Calculated properties

Task: estimate the LDA result for Al1 Cr1 Mo1 V3 (#139).
Answer: computed band gap 0.00 eV